Simulation summary

With scalar-relativistic r2SCAN, we obtain for the isolated neutral La–Pb diatomic system (lowest unrestricted SCF solution located) a total spin squared ⟨S²⟩ at an interatomic distance of 0.9 Å of 8.76, a total spin squared ⟨S²⟩ at an interatomic distance of 1 Å of 1.29, a total spin squared ⟨S²⟩ at an interatomic distance of 1.1 Å of 0.75, a total spin squared ⟨S²⟩ at an interatomic distance of 1.2 Å of 0.75, a total spin squared ⟨S²⟩ at an interatomic distance of 1.3 Å of 0.76 and a total spin squared ⟨S²⟩ at an interatomic distance of 1.4 Å of 0.76. With r2SCAN on r2SCAN+rVV10 geometries, we obtain for an O atom (bonded to C and Si) of intact adsorbed SiPh(OMe)3 on bare Mo(110) (coverage 0.65 per nm²) (remark: the hole is probably overscreened in this small cell; a charge-transfer final state, so the main line may lie higher) a Bader charge of O with the core hole (hole charge included) of -0.81 e and a Bader electrons gained by the adsorbate upon core-hole creation (overestimates the charge transfer) of 0.64. Calculations on Al(EtCp)(CH3) adsorbed on Al-terminated Ni2Al3(10-11) with rev-vdW-DF2 (remark: an adsorbate's ring lies on the surface, and has nearly left its metal) yield a shortest bond between an Al atom of the adsorbate and an Al atom of the surface of 2.56 Å, a nearest-neighbour C_ads–Al_surf distance of 2.03 Å, a longest Al-C bond length in the adsorbate of 2.11 Å and a max. C-C bond length (adsorbate) of 1.56 Å. Calculations on TaAl3 (tantalum trialuminide) in I4/mmm, No. 139 (D022 structure, shear on (001) along [010] at a constant hydrostatic tension of 2 GPa, all other stress components relaxed, stress and strain measured from the hydrostatic state) with r²SCAN yield a lowest vibrational frequency of a small supercell strained 14% in shear (rigid translations removed, imaginary shown as negative) of 2.56 THz. Calculations on one Ti atom filling a single Ni vacancy 1.4 Å beneath the Al-terminated (100) facet of NiAl with rev-vdW-DF2 (remark: metastable, as a structure with a displaced host atom lies lower) yield a Ti height above the topmost atoms of the clean surface of -1.06 Å, an off-center displacement of Ti of 0.30 Å, a r(Ti–nearest Al) of 2.59 Å, a r(Ti–nearest Ni) of 2.66 Å, a net Bader charge of Ti of 0.79 e and a largest atomic displacement in the host lattice of 0.37 Å. Calculations on an O atom (bonded to 1 Ga and 2 Zn; 3.82 Å from the defect) at interstitial H (charge -1; as a hydroxyl; nearest metals Ga at 2.5 Å, Zn at 2.6 Å, Zn at 2.7 Å, Ga at 2.7 Å and Ga at 3.6 Å) in gallium zinc oxide (amorphous, 1 Ga per 1 Zn) with HSE06 on r2SCAN geometries (remark: such values missed their lab check; a learned potential made the glass; metals trap two of the electrons; includes a lasting rearrangement of the glass; the sign means little, as η is near 1) yield a C_Q (e²qQ/h) of ¹⁷O of 3.85 MHz. Calculations on interstitial H in NiSi2 in Fm-3m (most stable site, H next to 8 Si and 6 Ni, H taken from H2 gas) with r²SCAN (remark: not checked against measurements) yield a solution energy E_sol excluding zero-point energy of 1.73 eV and a zero-point-corrected energy of solution ΔE_sol of 1.73 eV. Calculations on an α-In2Se3-type monolayer of AlInSe2Te (Se-Al-Te-In-Se from the bottom) (relaxed from a polar start, fourfold metal below and sixfold above) with LDA (remark: not checked against measurements; rough, as the gap is nearly or fully closed; the polar form is unstable; another form is lower than the polar one) yield an absolute VBM position (referenced to the vacuum above) of -5.458 eV and an E_C − E_vac,top of -5.458 eV. Calculations on the reaction GeH3* → GeH2* + H* (decomposition of an adsorbed fragment; the group's H moves to a surface Si atom that is three or more bonds from its site) at the two atoms of one dimer (Si-GeH3 and Ge-H) on Si(001)-(2×1), bare except at the reaction site (lateral cell area of 2.36 nm²) with r2SCAN+rVV10 (remark: not checked against measurements; a bare dimer is flat rather than buckled in some state) yield a reaction energy (negative = exothermic) of 0.32 eV and a ΔE_r to the product at the lowest-energy site found of -1.04 eV. With DD-r2SCAN, we obtain for the V_C-Sn_C associate in diamond (carbon) (net spin moment: 1 μB for charge -1, 0 μB for charge -2) a total mass-weighted distortion ΔQ (-1/-2) of 0.19 amu^½ Å and a peak atomic displacement for the -1/-2 charge-state pair of 0.01 Å. Calculations on an antiparallel bilayer of GaSe-type AlSe on GaSe in AbbA BaaB stacking (site order bottom to top, uppercase = anion, coherently strained layers) with optB86b-vdW (remark: not checked against measurements) yield a calculated band gap of 1.66 eV. Calculations on the Si_Zr-C_O associate in baddeleyite (zirconium oxide) (lowest-energy configuration for each charge state) with r²SCAN (remark: its two charges lie on unlike sites or axes; not checked against measurements) yield a (2+/2−) charge transition level above the VBM of 2.67 eV, a shift per unit pressure of the (+2/-2) defect level measured from the valence band edge, E_T − E_V of 24 meV/GPa and a pressure coefficient of the depth of the (+2/-2) charge transition level below the conduction band edge of -23 meV/GPa. With HSE06, we obtain for the F_O-Ca_Hf associate in monoclinic hafnium dioxide (charge 0, spin 1/2, on the O site with 3 Hf at a mean 2.08 Å, about C1 symmetry, nucleus: O with 2 Hf at 2.04 to 2.12 Å, 1 O at 2.13 Å and 1 Ca at 2.35 Å, with the most spin) (remark: this charge is never the stable one) a N_p↑ − N_p↓ in the atom's PAW sphere of 0.518 electrons. With r²SCAN, we obtain for an O atom (bonded to 2 In and 1 Ga; 3.80 Å from the defect) at an O vacancy holding one H (charge -1; as H on metal; the missing O was bonded to 1 In and 3 Zn; nearest metals Zn at 1.7 Å, Zn at 1.9 Å, In at 2.0 Å, Zn at 2.1 Å and Zn at 3.3 Å) in amorphous In-Ga-Zn oxide (In:Ga:Zn = 3:1:2) (remark: such values missed their lab check; a learned potential made the glass; it may ionize in a larger cell; metals trap two of the electrons, and in HSE06 such forms are almost never as stable as charge +1) a C_Q (e²qQ/h) of ¹⁷O of 4.70 MHz and an EFG asymmetry parameter η of 0.45. With r2SCAN on HSE06 geometries, we obtain for the H_i-N_O associate in C-type yttrium(III) oxide (charge -1, spin 1/2, about C1 symmetry, nucleus: O with 4 Y at 2.22 to 2.29 Å, 2.25 Å from the atom with the most spin) (remark: this charge is never the stable one) an e²qQ/h for ¹⁷O of -1.00 MHz and a Voronoi spin population of the atom of 0.060 electrons. With HSE06-D3(BJ)//r2SCAN+rVV10, we obtain for the reaction AlCl3 → AlCl2* + Cl* (dissociative adsorption) on bare TiO2(101) in the anatase structure (lateral cell size 1.16 nm²) (remark: not checked against measurements) a ΔE_ads of the pre-reaction complex (negative when bound) of -2.86 eV, a relative energy of the product (non-interacting reactants taken as zero) of -2.77 eV and a reaction energy from the separated reactants to the product, at the best site found of -2.91 eV.